Task: estimate the HSE06 result for Gd3GaO6 [Cmc21].
Answer: calculated direct band gap 5.43 eV and calculated band gap with SOC 5.26 eV

Task: estimate the AMSET without the carriers' screening of phonons (r2SCAN's bands fitted to HSE06's, with spin-orbit coupling) result for Hg₄BeIn₂Te₈ [I4̄m2].
Answer: ratio of POP to total scattering rate for electrons in the pristine crystal at room temperature 99 %, ratio of the maximum n-type power factor along the best axis to the worst-axis power factor at the same carrier concentration (AMSET, 300 K) 1.4, n-type PF_max at room temperature (AMSET, best axis) 2.8 μW/(cm K²), σ (AMSET, n_e = 10¹⁹ cm⁻³, T = 300 K) 354 S/cm and electron drift mobility μ computed using AMSET at a carrier density of 10¹⁹ cm⁻³ and 300 K 221 cm²/(V s)

Q: What does r2SCAN give for Co₃Pt₇ [C2/m]?
A: The incompressibility is 241 GPa.

Q: What does rev-vdW-DF2 give for HgTeSe₂ [C2/m]?
A: The ρ_calc is 7.32 g/cm³ and the energy relative to competing phases is 3 meV per atom.

Q: What does r2SCAN, with independent particles give for Hf₂Zr₂O [P4/mmm]?
A: The k (film, λ = 365 nm) is 2.62 and the refractive index n of the film at 365 nm is 1.81.

Task: estimate the HSE06 result for Bi12GeO20 [I23].
Answer: calculated direct band gap 3.97 eV and calculated band gap with SOC 3.28 eV
Experimentally, it has an optical gap of 3.0 eV (approximate absorption edge).

Q: What does r2SCAN give for Sc₂Co₃Cu [R3̄m]?
A: The mean atomic volume is 14 Å³/atom.

Task: estimate the r2SCAN+U result for Na₂Mg₅Si₄O₁₄ [P1̄].
Answer: mean atomic volume 11 Å³/atom

Task: estimate the G0W0 from r2SCAN result for BeCdGe₂As₄ [I4̄] (start: r²SCAN).
Answer: G0W0-corrected r2SCAN minimum direct band gap 1.18 eV and G₀W₀/r²SCAN gap difference E_g(direct) − E_g(fundamental) 0.03 eV

Q: What does full matrix elements in PBEsol, on HSE06's bands give for InSnO₃ [P3̄1m]?
A: The electron mobility calculated with full electron–phonon matrix elements is 210 cm²/(V s).

Q: What does r2SCAN+rVV10 give for the (111) surface of Li2HgBi [Fm-3m]?
A: The vacuum work function is 3.9 eV.

Task: estimate the r2SCAN+rVV10 result for AgCuZnSnTe₄(213) [I4̄].
Answer: surface formation energy 0.5 J/m2

Q: What does r2SCAN+U give for orthorhombic CaVO₃?
A: The formation enthalpy is -2.9 eV atom⁻¹.

Task: estimate the G0W0 from r2SCAN result for Cd3Ti2O7 [Cmc21] (start: r²SCAN).
Answer: G0W0-corrected r2SCAN minimum direct band gap 3.63 eV and G₀W₀/r²SCAN gap difference E_g(direct) − E_g(fundamental) 0.00 eV

Q: What does r2SCAN give for Sr₁₀MnRu₄O₂₀ [I4/m]?
A: The incompressibility is 138 GPa.

Task: estimate the G0W0 from r2SCAN result for SrGa₄O₇ [C2/c] (start: r²SCAN).
Answer: G0W0-corrected r2SCAN minimum direct band gap 5.30 eV and G₀W₀/r²SCAN gap difference E_g(direct) − E_g(fundamental) 0.02 eV